Computed values

* La2Cd3O2Br8 in #164: r²SCAN+D4 ΔHf -1.92 eV/atom
* Ba2CuMoO6 in #139: DFT-HSE06 site magnetic moment (max.) 0.78 Bohr magnetons, saturation magnetic polarisation Js 0.00 T, energetic preference for ferromagnetism over the lowest-lying alternative ordering -2 meV per magnetic atom
* U2Si in #63: DFT-r2SCAN ΔHf -0.25 eV/atom
* MnTlP in #129: r²SCAN+rVV10 crystallographic density Dx 7.31 g/cm^3, energy above the convex hull of competing phases 62 meV atom⁻¹, cohesive energy 3.45 eV/atom, DOS(EF) 0.13 per eV per atom
* La2Mg3Bi4 in #164: r²SCAN+rVV10 crystallographic density Dx 6.61 g/cm^3, energy above the convex hull of competing phases 30 meV atom⁻¹, cohesive energy 3.41 eV/atom
* Rb2U3O9 in #47: DFT-r2SCAN volume per atom 17.6 Å³/atom
* Cs2HfBi2 in Ibam: r²SCAN+rVV10 ΔHf -0.46 eV/atom
* Cu6CoO8 in #225: DFT-r2SCAN net magnetization 0.02 μ_B/atom